{"formula": "WO3 with an amorphous structure", "case": "reaction W-O + HF → W-F + H-O of one molecule with one W-O bond, at one 1.69 Å bond picked as typical, with the attacked W bonded to 6 O, and the leaving O to 1 W, with the molecule beside it, before it reacts", "xc": "r2SCAN+rVV10", "remark": "a learned potential made the glass; its cells are open ones, with large voids", "attacked-W Bader charge [e]": 2.99, "q_Bader(leaving O) [e]": -0.87, "Bader charge q of the F from the incoming molecule [e]": -0.78, "q_Bader(transferred H) [e]": 0.76}